Simulation summary

AlGa7Ge4O20 [P2] by r²SCAN → V/N 12.2 Å^3/atom
ScFeIn5 [Pmmm, #47] by r²SCAN → unit cell dimension a 4.537 Å, unit-cell edge length b 4.543 Å, cell parameter along the c axis 7.382 Å
BaCuAs [P63/mmc, #194], neutral Ba vacancy (V(Ba)), 24 atoms per supercell, pure elements as reference by PET-MAD-S 1.6 (machine-learned potential) → formation energy 3.81 eV
LaAuGa2Al4 [P4/mmm], Hg substituting for Ga, 1 in 8 by MS0 → density of states N(E) averaged over approximately E_F ± 0.4 eV 0.238 states/eV per atom